Calculated properties

Bi2SSeTe, sheet, +0.75% biaxial strain in its plane; DFT-PBEsol; strain energy Es: 0.591 meV per atom; avg. in-plane σ2D (tension > 0): 0.587 N/m
GeBi2Se2Te2, sheet; DFT-HSE06 (remark: doubtful); IP: 5.54 eV
monoclinic Zn2GaAl3O8 (space group No. 8), -0.75% biaxial strain in the (001) plane; DFT-PBE; electron effective mass: 0.30 m_e
wurtzite SiGe (space group P63mc); DFT-PBEsol; atomic volume: 21.5 Å^3/atom
rhombohedral YAlN2 (space group No. 166); RPBE; electron effective mass: 0.34 m_e
trigonal ordered Ge0.375Si0.625 (space group No. 156), -0.5% biaxial strain in the (0001) plane; Tersoff (force field); strain energy Es: 0.642 meV per atom; average in-plane normal stress (+ tensile, − compressive): -1.012 GPa
orthorhombic TiNbGe4 (space group No. 38); PET-OMAD-S (machine-learned potential); formation energy: -0.41 eV/atom
La5YO9 (space group Cm); HSE06@PBE; theoretical band gap: 5.64 eV
CsCl-type MnZn, -0.8% biaxial strain in the (001) plane; DFT-PBE; net magnetization: 0.00 μ_B/atom
monoclinic AlIn2Ga3N6 (space group No. 8); GLLB-SC; theoretical direct band gap: 1.975 eV
InI, sheet; DFT (LDA); theoretical direct band gap: 1.850 eV
orthorhombic FeCoPtNi (space group No. 47), -0.8% biaxial strain in the (001) plane; DFT-PBE; atomic volume: 12.3 Å^3/atom